First-principles data

r²SCAN run on Co1 Fe3 Ti4 (space group Im-3m, No. 229) finished: volume = 13 Å3/atom
Boltzmann equation in PET-MAD, on a structure that the potential relaxed and DFT didn't run on CdZnSe2 (space group I-42d), temperature: 300, grain: 50 finished: average κL at room temperature (MLIP, BTE) = 6.03 W/m·K, largest eigenvalue of the κl tensor at room temperature (MLIP + BTE) = 6.25 W/m·K, lowest principal lattice thermal conductivity (LTC) at room temperature from a phonon BTE calculation with a machine learning potential (MLP) = 5.59 W/m·K, κL anisotropy (max/min) at room temperature from the phonon BTE with an ML potential = 1.12, direction-averaged LTC in the isotopically pure limit at room temperature (MLP-based phonon BTE) = 6.15 W/m·K, MLIP-BTE average phonon linewidth normalized by frequency at room temperature = 1.77 %
a learned potential, Reuss's bound at 300 K, on a structure that the potential relaxed and DFT didn't run on Ti2CuB3 (space group Cmcm) finished: bulk modulus in the Reuss approximation at room temperature computed with a machine-learned force field = 206.1 GPa
strained cells' stresses (r²SCAN) run on Cu1 Sb1 Te2 (space group Pnma, No. 62), temperature: 300, bands: hse06, carriers: holes, doping: 19 finished: longitudinal modulus M passed to AMSET = 63 GPa
r²SCAN+rVV10 run on Cs3 Te4 V1 (space group Pnma, No. 62) finished: volume = 44 Å3/atom
r²SCAN run on B1 Cu1 Se2 (space group P-4m2, No. 115) finished: ρ_calc = 5.68 g cm⁻³, energy above the convex hull of competing phases = 142 meV/atom, E_coh per atom = 3.87 eV/atom
r²SCAN run on Bi3Pt3O11 (space group Pn-3), (111) surface finished: work function = 5.5 eV
Meep, on r²SCAN run on Al14 Ge2 La6 Sb19 Sn18 (space group P-3m1, No. 164) finished: ER of the wire-grid polarizer (WGP) at 365 nm = 56.4 dB, transmittance of the wire-grid polariser at a wavelength of 365 nm = 59 %
phonons at Γ and the response to a field (r²SCAN) run on Au3 Bi1 La3 Sb3 (space group C2, No. 5) finished: relative permittivity εr (static, AMSET input) = 30.3, effective polar-mode energy Epo = 13 meV
r²SCAN run on PaTa2B3O12 (space group P-1), (210) surface finished: E_surf = 0.7 J m⁻²
SCAN run on Cu1 Ge3 Si1 (space group P-3m1, No. 164) finished: volume = 20 Å3/atom
r²SCAN, of the electrons alone, at long wavelengths run on Na4LiAgAl2F12 (space group R3) finished: Δn = 0.007, refractive index (RI) = 1.416